First-principles data

formula, symmetry, system, functional, remark, result
substitutional F at the O site in a-InGaZnO with In:Ga:Zn = 2:1:2, -, "O site, d(O–Ga) = 1.78, 1.91 Å and d(O–In) = 2.15 Å in the pristine structure, EF = E_CBM, chemical potentials from ½F₂ and ½O₂", HSE06 (relaxed in HSE06), a learned potential made the glass; not checked against measurements; one site in one model; the glass itself moved as HSE06 relaxed it, "defect formation energy, q = +1 -1.24 eV"
clean Al(111) single-crystal surface, -, "ordered monolayer of the carboxylic acid C8H8O2 (R-COOH → RCOO* + ½ H2, R = benzyl), 3.63 molecules per square nanometre, with 1 in the computational cell", BEEF-vdW on rev-vdW-DF2 geometries, this kind of calculation missed its lab check; such changes were mostly too negative; a thicker slab binds a little more weakly, ΔΦ -1.22 eV
zinc-blende AlAs, -, "vacancy-assisted diffusion of substitutional Sn on Al sites, path: the lowest for long-range travel, charge -2", hybrid DFT (HSE06), not checked against measurements, migration barrier 1.96 eV
hydroxylated anatase TiO₂(001) at a terminal OH coverage of 4.7 nm⁻², -, "Si atom (in Cl3Si; bonded to 3 Cl, and to O of the surface) of the adsorbed product of the step O-H* + SiCl4 → O-SiCl3* + HCl, at a coverage of 0.78/nm²", r2SCAN ΔSCF on r2SCAN+rVV10 geometries, not checked against measurements; the real surface's full reconstruction is left out; the product may have lower forms, "shift in Si 2p3/2 core ionisation energy relative to silicon attached to 4 Cl in SiCl₄ gas -1.45 eV; Si 2p3/2 binding-energy shift excluding final-state relaxation, relative to Si coordinated to 4 Cl in gaseous SiCl₄ -0.42 eV; core-hole screening part of the Si 2p3/2 CLS relative to Si coordinated to 4 Cl in an isolated SiCl₄ molecule -1.03 eV"
hydroxylated bixbyite In₂O₃(111) surface with 3.4 bridging OH/nm², -, "band of the symmetric In-O stretch of OH bonded to three In (mixed with the In-O stretch of OH bonded to Hf and In; one mode per cell) at the reacting site after the step O-H* + HfCl4 → O-HfCl3* + HCl, computational cell 1.8 nm² in area", r2SCAN+rVV10, "such values missed their lab check in r2SCAN+rVV10; the product may have lower forms; less sure, as it couples to atoms that were held", ν̃_harm 396 cm⁻¹; harmonic frequency with H replaced by D 382 cm⁻¹
SiH(CH₃)₃ adsorbed on the Mo(110) surface precovered with 8.0 × 10^14 Cl atoms/cm², -, slab area 1.12 × 10⁻¹⁴ cm² per cell, r2SCAN+rVV10//rev-vdW-DF2, the same calculation in rev-vdW-DF2 missed its lab check on clean surfaces, "surface binding energy of the adsorbate, Eb (negative if bound) -0.39 eV"
Ru, P6₃/mmc, "ordered substitutional alloy with Ag occupying 1/16 of the Ru sites, electrically neutral P6̄m2 cell of Ru₁₅Ag, tensile test along [0001], fully relaxed apart from the imposed strain", DFT (r2SCAN), "run without spin, though a magnetic state lies lower at the highest stress", transverse strain along [21̄1̄0] at 1% tensile strain -0.2 %; transverse strain along [21̄1̄0] at 2.5% tensile strain -0.6 %; transverse strain along [21̄1̄0] at 5% tensile strain -1.0 %; transverse strain along [21̄1̄0] at 7.5% tensile strain -1.5 %; transverse strain along [21̄1̄0] at 8.8% tensile strain -1.7 %; transverse strain along [21̄1̄0] at 10% tensile strain -1.9 %
gas-phase ligand exchange Co(Me-amd)2 + Zn(C2H5)2 → Co(Me-amd)(C2H5) + Zn(Me-amd)(C2H5), -, "Me-amd: N,N'-dimethylacetamidinate", ωB97X-D3(BJ), a ground state's spin is unsure, S(products) − S(reactants) at 298 K and 1 bar 22.2 J/(mol K); zero-point energy correction to the reaction enthalpy -1.5 kJ/mol
intermediate that forms as H₃PO₄ cleaves the Sc–N bond of an aqueous ScF₂(H₂O)-NHSc(OH)₂(H₂O) cluster representing ScN, -, "3 further explicit waters, etchant at 1 mol/L, a path on which the metal first binds the new group; at this point: with the bond whole and a new group other than water on the metal", B3LYP-D4/C-PCM, -, distance between the central Sc and the leaving N 2.195 angstrom
the reaction Co(tmeda)Cl2* → Co(CH3N(CH2)CH2CH2N(CH3)CH3)Cl2* + H* on Co/Si-terminated CoSi(100) precovered with 3.8 I per nm², -, "1.56 nm² cell, tmeda: tetramethylethylenediamine", optB88-vdW//rev-vdW-DF2, the same calculation in rev-vdW-DF2 missed its lab check on clean surfaces' barriers; the search may have missed a lower arrangement of the layer; the clean surface was searched harder than the layer; it binds differently on the clean surface, "transition-state destabilisation relative to the clean surface, both energies referenced to the gas (positive = less stable) 1.18 eV"
low quartz (SiO₂), -, "Hf_Si-Oᵢ pair, global-minimum configuration found for each charge state", hybrid DFT (HSE06), the supercell may bias an open shell's anisotropy; not checked against measurements, "dΔE_f/dε for (001) in-plane biaxial strain (positive in tension), q = -1, εF = 0 at the VBM -116 meV/%; strain derivative of the defect formation energy for uniaxial stress along [100] (tensile strain positive), charge state -1, EF at the VBM, minimum over defect orientations -86 meV/%; maximum strain derivative of the defect formation energy over orientations, uniaxial tension along [100], charge state -1, Fermi level at the VBM -13 meV/%"
aqueous half-reaction [Ir(NH3)2(H2O)4]⁴⁺ + e⁻ ⇌ [Ir(NH3)2(H2O)4]³⁺, -, -, r2SCAN-D4/SMD//B3LYP-D4 with 12 explicit outer waters, the method's mean absolute error on like measurements is 0.30 V; a species often fell apart among outer waters, standard reduction potential vs. SHE 1.54 V